Computed values

With DFT (PBEsol), we obtain for CrNbSe4 (chromium niobium selenide) (Cmmm) (constrained to the CrNbS4 lattice) a density of states N(E) averaged over approximately EF ± 0.2 eV of 0.595 states/eV per atom, a DOS spin polarization near EF of 12.85 % and a highest spin moment of any atom of 1.573 μB.
With DFT (PBE), we obtain for a two-dimensional structure of ordered MoS1.5Se0.5 (uniaxial strain of -0.75% parallel to the shortest primitive vector) (remark: doubtful) an IP of 5.53 eV.
With PBE+D3(BJ), we obtain for vanadium(IV) selenide (P-3m1) a heat of formation of -0.69 eV per atom.
With DFT (PBEsol), we obtain for ScInAlN3 (scandium indium aluminum nitride) (P3m1) a calculated Eg (direct) of 2.181 eV.